Q: What does MS0 give for CoRuTa2Si2 [R-3m, no. 166]?
A: The DOS within ~0.4 eV of EF is 0.636 states/eV per atom.